Calculated properties

When AlCuBe<sub>4</sub> (space group F-43m) is calculated with GGA-PBE, the cell parameter a is 6.133 Å, the crystal density is 3.644 g/cm^3, the average distance from each atom to its closest neighbor is 2.293 Å, the shortest Cu–neighbor distance in the first coordination shell is 2.543 Å and the maximum first-shell bond length around copper is 2.656 Å.
We ran GGA-PBE on WNbO<sub>4</sub> (space group P2<sub>1</sub>/c) (at 2 GPa) and found that its density of states N(E) averaged over approximately E<sub>F</sub> ± 0.4 eV is 0.930 states/eV per atom.